Within DFT (r2SCAN), tetragonal Li₂Mg₃₀Zn₈O₃₉ (P4/mmm) is found to have a volume of 9.5 Å³/atom.

triclinic Bi₁₀Ge₄O₂₃ (P1) was studied in DFT (r2SCAN), where its density equals 8.01 g/cm³, its energy above competing phases equals 37 meV/atom and its cohesive energy equals 4.27 eV/atom.

Within DFT (r2SCAN), interstitial Na in Na8Ba3SrMg4(PO4)8 (P-1) is found to have a volume that one added Na atom takes up of 36.7 Å³.

The (102̄) face of monoclinic Li₂Ag₈Pb₅Mg₅S₂₀ (C2) was studied in r2SCAN+rVV10, where its surface energy equals 0.50 J/m2.